DFT results

When Fe1 O2 Zn1 (space group P4/mmm) is calculated with GGA-PBEsol, the lowest optical phonon at the zone centre (negative if imaginary) is 126.0 cm⁻¹.

When inverse Heusler Ti2CoSi is calculated with LDA, the net magnetic moment is 0.73 μB/atom.